Calculations on interstitial Cl in the subsurface of Si-terminated CoSi2(111) (2.0 Cl atoms/nm², lowest-energy site 2.58–5.16 Å below the surface) with rev-vdW-DF2 (remark: this method missed its lab check on pure metals; the thin clean slab is slightly more stable with its upper planes slid; a whole plane shifted sideways, so it may depend on the slab's size) yield an absorption energy of chlorine with respect to gaseous HCl minus half a molecule of H2 (negative values are exothermic) of 4.80 eV and a ΔE relative to on-surface Cl of 5.76 eV.

Calculations on subsurface carbon occupying an interstitial position in Ta(110) (1.6 C atoms/nm², lowest-energy site 2.15–4.3 Å below the surface) with rev-vdW-DF2 (remark: this method missed its lab check on pure metals) yield an absorption energy (μ_C = E(CH4) − 2 E(H2), gas-phase references, exothermic negative) of 0.04 eV and a ΔE relative to on-surface C of -0.03 eV.